Calculations on K<sub>3</sub>ScCl<sub>6</sub> (R-3) (+2.4% strain along [0001], no Poisson relaxation) with DFT-r2SCAN (remark: without LO-TO splitting) yield a highest phonon wavenumber at q = 0 (without LO–TO splitting) of 281 cm⁻¹.
With r2SCAN+rVV10, we obtain for Ca<sub>2</sub>PbCl<sub>6</sub> (C2/m) a Cl-site bond length averaged over the 3 nearest neighbours of 2.845 Å.